First-principles data

Crystal & Symmetry & Theory & Result \\
\hline
CsK$_{3}$U$_{2}$Te$_{6}$ & C2/m & r2SCAN+rVV10 & Fermi-level DOS projected onto U 6d orbitals (per eV per U atom) 0.051; Fermi-level DOS projected onto U 5f orbitals (per eV per U atom) 0.81; Fermi-level DOS projected onto Te 5s orbitals (per eV per Te atom) 0.004; Fermi-level DOS projected onto Te 5p orbitals (per eV per Te atom) 0.056 \\
Y$_{3}$Ni$_{3}$Zn & Cmcm & r2SCAN & Fermi-level DOS projected onto Y 4d orbitals (per eV per Y atom) 0.69; Fermi-level DOS projected onto Ni 3d orbitals (per eV per Ni atom) 0.35; Fermi-level DOS projected onto Zn 3d orbitals (per eV per Zn atom) 0.009 \\
CeVOTe2 & C2/m & r2SCAN & Fermi-level DOS projected onto Ce 5d orbitals (per eV per Ce atom) 0.058; Fermi-level DOS projected onto Ce 4f orbitals (per eV per Ce atom) 1.84; Fermi-level DOS projected onto V 3d orbitals (per eV per V atom) 0.80; Fermi-level DOS projected onto O 2p orbitals (per eV per O atom) 0.041; Fermi-level DOS projected onto Te 5s orbitals (per eV per Te atom) 0.007; Fermi-level DOS projected onto Te 5p orbitals (per eV per Te atom) 0.22 \\
Ti$_{2}$TaNb$_{2}$B$_{6}$ & Cmmm & r2SCAN & Fermi-level DOS projected onto Ti 3d orbitals (per eV per Ti atom) 0.40; Fermi-level DOS projected onto Ta 5d orbitals (per eV per Ta atom) 0.22; Fermi-level DOS projected onto Nb 4d orbitals (per eV per Nb atom) 0.39; Fermi-level DOS projected onto B 2p orbitals (per eV per B atom) 0.041 \\
Zr$_{8}$CuAg$_{3}$ & P4/mmm & r2SCAN & Fermi-level DOS projected onto Zr 4d orbitals (per eV per Zr atom) 0.58; Fermi-level DOS projected onto Cu 3d orbitals (per eV per Cu atom) 0.11; Fermi-level DOS projected onto Ag 4d orbitals (per eV per Ag atom) 0.033 \\
La2Ni4Ga5 & Fmmm & r2SCAN & Fermi-level DOS projected onto La 5d orbitals (per eV per La atom) 0.47; Fermi-level DOS projected onto La 4f orbitals (per eV per La atom) 0.070; Fermi-level DOS projected onto Ni 3d orbitals (per eV per Ni atom) 0.42; Fermi-level DOS projected onto Ga 4s orbitals (per eV per Ga atom) 0.026; Fermi-level DOS projected onto Ga 4p orbitals (per eV per Ga atom) 0.30 \\
Sc$_{8}$P$_{3}$Se$_{4}$ & C2/m & r2SCAN & Fermi-level DOS projected onto Sc 3d orbitals (per eV per Sc atom) 0.73; Fermi-level DOS projected onto P 3p orbitals (per eV per P atom) 0.071; Fermi-level DOS projected onto Se 4p orbitals (per eV per Se atom) 0.055 \\
RhPt & I4$_{1}$/amd & r2SCAN & Fermi-level DOS projected onto Rh 4d orbitals (per eV per Rh atom) 1.86; Fermi-level DOS projected onto Pt 5d orbitals (per eV per Pt atom) 1.17 \\
MnFe4Al3 & P4/mmm & r2SCAN & Fermi-level DOS projected onto Mn 3d orbitals (per eV per Mn atom) 0.60; Fermi-level DOS projected onto Fe 3d orbitals (per eV per Fe atom) 0.56; Fermi-level DOS projected onto Al 3p orbitals (per eV per Al atom) 0.11 \\
CaFeIrC$_{2}$ & Cm & r2SCAN & Fermi-level DOS projected onto Ca 3d orbitals (per eV per Ca atom) 0.11; Fermi-level DOS projected onto Fe 3d orbitals (per eV per Fe atom) 0.43; Fermi-level DOS projected onto Ir 5d orbitals (per eV per Ir atom) 0.20; Fermi-level DOS projected onto C 2p orbitals (per eV per C atom) 0.14 \\
Sc$_{5}$ZrIn$_{2}$ & Pbam & r2SCAN & Fermi-level DOS projected onto Sc 3d orbitals (per eV per Sc atom) 0.77; Fermi-level DOS projected onto Zr 4d orbitals (per eV per Zr atom) 0.84; Fermi-level DOS projected onto In 5s orbitals (per eV per In atom) 0.010; Fermi-level DOS projected onto In 5p orbitals (per eV per In atom) 0.25 \\
Cu$_{5}$Si & P$\bar{6}$2m & r2SCAN & Fermi-level DOS projected onto Cu 3d orbitals (per eV per Cu atom) 0.11; Fermi-level DOS projected onto Si 3p orbitals (per eV per Si atom) 0.42 \\
Mg$_{3}$Pt$_{2}$Au & P4/mmm & r2SCAN & Fermi-level DOS projected onto Pt 5d orbitals (per eV per Pt atom) 0.14; Fermi-level DOS projected onto Au 5d orbitals (per eV per Au atom) 0.054 \\
Pt$_{2}$VSe$_{3}$ & P2$_{1}$/m & r2SCAN+rVV10 & Fermi-level DOS projected onto Pt 5d orbitals (per eV per Pt atom) 0.42; Fermi-level DOS projected onto V 3d orbitals (per eV per V atom) 0.81; Fermi-level DOS projected onto Se 4p orbitals (per eV per Se atom) 0.34 \\
La$_{2}$YSi$_{2}$ & P4/mbm & r2SCAN & Fermi-level DOS projected onto La 5d orbitals (per eV per La atom) 0.74; Fermi-level DOS projected onto La 4f orbitals (per eV per La atom) 0.061; Fermi-level DOS projected onto Y 4d orbitals (per eV per Y atom) 0.93; Fermi-level DOS projected onto Si 3p orbitals (per eV per Si atom) 0.17 \\
Ba$_{3}$Zn$_{2}$Ga$_{2}$ & C2/m & r2SCAN & Fermi-level DOS projected onto Ba 5d orbitals (per eV per Ba atom) 0.86; Fermi-level DOS projected onto Zn 3d orbitals (per eV per Zn atom) 0.007; Fermi-level DOS projected onto Ga 4s orbitals (per eV per Ga atom) 0.023; Fermi-level DOS projected onto Ga 4p orbitals (per eV per Ga atom) 0.93 \\